Simulation summary

GeO (Pca2_1), substitutional C impurity at the O site by r²SCAN+rVV10 with HSE06 band edges (remark: further charges may be stable) => number of unpaired electrons in the -1 charge state 1, number of unpaired electrons in the -2 charge state 0.00
gamma-SeO2(010) surface, top layer O, then SeO (out of SeO3), 2 O (out of SeO3), Se, O, Se, 2 O and SeO, from the bulk band edges by r²SCAN+rVV10 => ionization potential (IP) 8.7 eV
Bi2(CO3)3(110) surface (I2_13), top layer a half-occupied layer of CO, then O, from the bulk band edges by r2SCAN meta-GGA => ionization potential (IP) 7.1 eV
Y4GeTe4 (C2/m), interstitial Ge, in the growth that favours it most by r²SCAN+rVV10 with HSE06 band edges (remark: further charges may be stable) => defect formation energy of the +2 charge state for EF at the valence band edge 0.83 eV, defect formation energy of the +1 charge state for EF at the valence band edge 0.97 eV, defect formation energy of the 0 charge state for EF at the valence band edge 1.14 eV
anatase TiO2 (I4_1/amd), complex formed by a Ti vacancy and a substitutional F impurity at the O site by HSE06 hybrid DFT (remark: the host may rearrange around v_Ti(0)) => complex binding energy (EF = Ev + Eg/2, positive = bound) 0.66 eV
CdZn2Te3 (Cc), Cd-on-Zn antisite, at (0.0, 0.25, 0.5) on Wyckoff site 4a, growth optimized to form this defect by r²SCAN+rVV10 with HSE06 band edges => formation energy with the Fermi level at midgap 0.05 eV
Sc4SiS2(130) surface (Cmcm), top layer ScSi, then 2 Sc by r2SCAN meta-GGA => specific surface energy 0.9 J m⁻²
chalcopyrite CuAlSe2(101) surface (I-42d), top layer Cu, then Se and Cu, from the bulk band edges by r2SCAN meta-GGA => ionization potential (IP) 5.2 eV